DFT results

| Compound | Symmetry | System | Functional | Result |
|---|---|---|---|---|
| orthorhombic AsS₄Th₅ | #71 | - | r2SCAN | density 9.36 g/cm³; energy above competing phases 9 meV/atom; cohesive energy 6.38 eV/atom; states at Fermi level 0.62 per eV per atom |
| monoclinic Ni₂PtSi₄ (101) surface | #12 | without spin polarization | r2SCAN | work function 4.81 eV |
| monoclinic AgCdGaTe₃ | #8 | - | G0W0@r2SCAN (with r2SCAN's spin-orbit coupling added) | calculated least direct gap by G0W0 with spin-orbit coupling 0.73 eV; calculated excess of the least direct gap over the band gap by G0W0 with spin-orbit coupling 0.00 eV |
| monoclinic CdMg₂Se₃ | #9 | - | DD-RSH-CAM with spin-orbit coupling | calculated excess of the least direct gap over the band gap by DD-RSH-CAM 0.00 eV |